DFT results

[HSE06] 4H-SiC (P63mc), Be on Si's site next to interstitial F, in its lowest form at each charge (remark: it may have changed its form; not checked against measurements): thermodynamic transition level (0/-1) relative to the valence band maximum, uniaxial stress along [100] giving +1% strain, energetically preferred orientation = 1.068 eV